{"compound": "2-atom Sb cluster on the Rh(111) surface", "system": "energetically preferred flat adsorption geometry", "method": "DFT (PBEsol)", "shortest Sb-Sb distance within the cluster [Å]": 3.40, "shortest distance to a surface Rh atom [Å]": 2.55, "net Bader charge on the cluster [e]": 0.88, "net Hirshfeld spin moment on the cluster [μB]": 0.0, "adhesion energy against the free cluster frozen in this shape (positive if bound) [eV]": 8.67}